DFT results

formula & symmetry & case & functional & remark & result & lab value \\
\hline
ZrRhGa & Pnma & - & PBEsol & - & cell volume per atom 16.6 Å³/atom & - \\
Mo$_4$Al & I4/m & - & EAM (force field) & - & polycrystalline shear modulus in the Voigt-Reuss-Hill approximation 86.49 GPa; E$_{Hill}$ 223.7 GPa; c$_{11}$ 292.3 GPa; c$_{12}$ 125.1 GPa; c$_{13}$ 117.8 GPa; c$_{33}$ 314.3 GPa & - \\
C$_4$H$_6$N$_4$O$_3$Se$_2$ & P$\bar{1}$ & - & r²SCAN+D3(BJ) & - & heat of formation -0.14 eV/atom & - \\
La$_2$PbHfO$_6$ & R3 & - & SevenNet-0 (machine-learned potential) & without LO-TO splitting & highest-frequency Γ mode without LO–TO splitting 598 cm^-1 & - \\
Ag4PbBi & F-43m & - & LDA & - & heat of formation 0.05 eV/atom & - \\
CrNi4 & I4/m & - & r2SCAN & doubtful: it includes the strain energy of another functional's geometry & heat of formation 0.10 eV/atom & - \\
NbMn$_2$Te$_6$ & C2/m & - & vdW-DF-cx & - & N(E) within ~0.2 eV of E$_F$ 0.524 states/eV per atom; spin polarisation near the Fermi level -27.65 %; maximum site-projected spin moment 2.658 Bohr magnetons & - \\
vacancy-ordered double perovskite Rb2PdBr6 & Fm-3m & - & rev-vdW-DF2 & - & density ρ 4.540 g cm⁻³; mean nearest-neighbour (NN) spacing 2.757 Å; lattice parameter along the a axis 10.35 Å; ⟨d⟩ from the Rb site to its 6 NNs 3.659 Å & a = 10.25 Å (K2PtCl6 type) \\
SrSn$_3$Ti$_4$O$_{12}$ & Amm2 & -1.5% strain applied along the [010] axis & PET-OMat-S (machine-learned potential) & - & cell volume per atom 14.1 Å³/atom & - \\
Hg3ZnS3Te & Pm & - & HSE06 & - & calculated bandgap 0.58 eV & - \\
Pb$_2$MgSn$_2$S$_5$ & R$\bar{3}$m & - & HSE06 & - & cell volume per atom 24.0 Å³/atom & - \\
CoNiCu$_4$Al$_4$ & Cm & at 3 gigapascals & r2SCAN & - & lattice parameter along the a axis 11.50 Å; b 3.985 Å; cell length c 6.610 Å; density ρ 6.283 g cm⁻³; mean nearest-neighbour (NN) spacing 2.385 Å; minimum first-shell distance around Al 2.279 Å & - \\
Ag$_2$InAsS$_4$ & Aem2 & - & r2SCAN & doubtful & electron band mass 0.72 m₀ & - \\
Mg$_2$GeTe$_4$ & I$\bar{4}$2m & - & PBEsol & - & lowest zone-center optical phonon frequency (negative if imaginary) 42.85 cm^-1 & - \\
ordered Sn$_{0.5}$Ge$_{1.5}$Pb$_5$ & R3m & - & r2SCAN & - & heat of formation 0.21 eV/atom & - \\
CuAl$_3$P$_2$Te$_2$ & P$\bar{4}$m2 & - & PBEsol & - & cell volume per atom 23.5 Å³/atom & - \\
LiCd$_2$AlTe$_4$ & I$\bar{4}$2m & - & HSE06 & - & electron band mass 0.16 m₀ & - \\
W$_4$NiGaS$_8$ & F$\bar{4}$3m & - & optB86b-vdW & doubtful: it includes the strain energy of another functional's geometry & heat of formation -0.72 eV/atom & - \\
Ti2IrAl5 & C2/m & - & LDA (VWN) & - & N(E) within ~0.2 eV of E$_F$ 0.549 states/eV per atom & - \\
Y$_4$Sb$_3$S & Pmm2 & - & PET-OMAD-S (machine-learned potential) & - & lowest zone-center optical phonon frequency (negative if imaginary) 59.29 cm^-1 & - \\
Ba$_3$SrFe$_2$Se$_9$ & P3m1 & at 1.5 gigapascals & HSE06 & not the ground state & net magnetization 0.01 μB/atom & - \\
AgC2N3 & Cmcm & +1% uniaxial strain along [001] & r2SCAN & - & ΔE vs. the undeformed cell 0.147 meV/atom; uniaxial tensile stress (negative in compression) 0.354 GPa & - \\
ordered Ga$_2$SiTe$_{0.5}$Se$_{0.5}$ & I$\bar{4}$ & - & HSE12 & - & calculated lowest direct bandgap 1.666 eV & - \\
Pb$_2$YNbO$_6$ & C2/m & in the Pb$_2$LaNbO$_6$ lattice & HSE06 & - & calculated lowest direct bandgap 3.775 eV; median optical transition energy 7.577 eV & - \\
HfTa$_2$NbC$_3$ & R3m & - & PET-OMat-S (machine-learned potential) & - & heat of formation -0.65 eV/atom & - \\
Co5Ge & P-3m1 & - & PBEsol & - & cell volume per atom 10.9 Å³/atom & - \\
Mg$_3$TeSe$_2$ & Immm & biaxially strained by +2% in the (010) plane, cell otherwise fixed & PBEsol & - & hole effective mass (harmonic mean over directions) 0.493 m₀; ΔE vs. the undeformed cell 7.365 meV/atom; average in-plane stress (tensile positive) 2.577 GPa & - \\
ZrNbMn$_2$ & I4$_1$/amd & ↑↓↑↓ spin stacking of (110) planes & PBEsol & - & N(E) within ~0.4 eV of E$_F$ 0.890 states/eV per atom; maximum site-projected spin moment 0.000 Bohr magnetons; energy relative to the FM-initialized state 2.76 meV per Mn atom & - \\
Mg2ZnO3 & I4/mmm & - & vdW-DF-cx & - & calculated bandgap 2.52 eV & - \\
InAl$_4$N$_2$As$_3$ & I$\bar{4}$m2 & - & r2SCAN & - & bulk modulus B$_0$ 100 GPa & - \\
RhNi$_3$ & Pmmn & - & PBEsol & - & isotropic aggregate V$_P$ 5.856 km/s; polycrystalline shear wave velocity 2.880 km/s; elastic-constant Debye temperature T$_D$ 428.7 K & - \\
TaRh & R-3m & - & PBEsol+DMFT & - & maximum PM-phase persistent d-shell moment 0.099 Bohr magnetons; largest unscreened (instantaneous) d-shell local moment 1.264 Bohr magnetons; ratio of the quasiparticle effective mass to the band mass 1.083 & - \\